r2SCAN gives V4ZrHfH8 (I-4) (remark: doubtful: it includes the strain energy of another functional's geometry) a mixing energy relative to HfV2H4 and ZrV2H4 in the I41/a structure of -0.237 meV per atom. PBE gives a neutral Ca vacancy (site 2 of 2) in Ca3LaSi8 (P-4m2) (24-atom cell, from the pure elements) a formation energy E_f of 2.90 eV. PBEsol gives the (001) surface of NiWO4 (P2/c) (9.8 Å film) an IP of 6.30 eV. PET-OMAD-S (machine-learned potential) gives Cl substituting for Te (site 3 of 4) in W3MoSe4Te4 (Pm) (1 in 8) (remark: doubtful: it includes the strain energy of another functional's geometry) a ΔE_sub of -0.76 eV. Experiment gives undoped LiF (Fm-3m) a band gap of 13.7 eV (single crystal, direct). PBE0@PBE gives Se substituting for F in LiF (Fm-3m) (1 in 16) a calculated largest energy gap near the Fermi level of 4.934 eV, a calculated electronic gap between occupied and empty levels of 2.893 eV, a total magnetization of the cell of 1 μB and a largest local magnetic moment (spin contribution) of 0.351 μB. PBE gives a Ga_Si center (site 2 of 3) in NbSi3C4 (P3m1) (1 in 12) (remark: doubtful: it includes the strain energy of another functional's geometry) a ΔE_sub of 1.28 eV. PBE0@PBE gives MgS(10-10) surface (P6_3mc) (6.9 Å film) a calculated Eg of 4.81 eV. HSE06@PBE gives an isolated sheet of MgCl2 an IP of 8.58 eV. PBEsol predicts that the (11-20) surface of wurtzite CdS (P63mc) (10.3 Å film) has a γ_surf of 0.39 J m-2. PBEsol gives AlGa3Sb2As2 (Pm) a mean interatomic distance between antimony and its 4 nearest neighbouring atoms of 2.629 Å. PBE predicts that AlGa3As3Sb (P3m1) has an enthalpy of formation of -0.30 eV atom⁻¹. SevenNet-0 (machine-learned potential) predicts that Mn2CoAu (P4/mmm) (remark: not the ground state; doubtful: it relaxed to a cell whose proportions differ from the given one's by over 8%) has an elastic stiffness constant C44 of 59.80 GPa, an isotropic Poisson ratio (VRH) of 0.382, a longitudinal wave velocity of the polycrystalline aggregate of 4.677 km/s, a transverse sound velocity vt of the polycrystalline aggregate of 2.047 km/s and a ΘD (elastic) of 283.1 K.